DFT results

According to DFT (PBEsol), KTlInTiCl6 (space group No. 146) ((11-20)-plane biaxial strain: +1%) has an average DOS within approximately ±0.2 eV of the Fermi level of 0.725 states/eV per atom, an electron spin polarization in an energy window around EF of 100 %, a largest atomic spin magnetic moment of 0.828 μ_B, a strain energy per atom of 0.361 meV/atom and an average in-plane stress (σxx + σyy)/2 (tensile > 0) of 0.185 GPa.

According to WC, RuPd3Ge4 (space group No. 6) has an average DOS within approximately ±0.2 eV of the Fermi level of 0.364 states/eV per atom.

According to BLYP, Nb3Ni4 (space group No. 139) has an average DOS within approximately ±0.2 eV of the Fermi level of 0.736 states/eV per atom.

According to DFT-LDA, ordered Ti2Al0.5Ga0.5 (space group No. 65) has an average DOS within approximately ±0.2 eV of the Fermi level of 0.683 states/eV per atom.